{"formula": "c-Si", "case": "interstitial oxygen atom adjacent to a nitrogen substitutional, charge -1, C1 symmetry, local vibrational mode: the 4th highest of 4", "xc": "DFT (r2SCAN)", "change in harmonic vibrational frequency upon ¹⁸O labeling of the ¹⁶O atom of the defect [cm^-1]": -3.5, "harmonic ¹⁴N → ¹⁵N isotope shift for the defect N atom [cm^-1]": -0.9}
{"formula": "4H-SiC", "sg": "P63mc", "case": "interstitial C next to interstitial C, 4H polytype, charge +2, Cs symmetry, local vibrational mode: the 4th highest of 4, in a phonon gap", "xc": "DFT (r2SCAN)", "remark": "its lab check passed, but had no case like this", "Δω_harm (¹²C→¹³C at both defect C atoms) [cm^-1]": -4.1, "harmonic isotope shift ν(¹³C) − ν(¹²C) for one C neighbor 1.36 Å from the defect's C [cm^-1]": -12.0}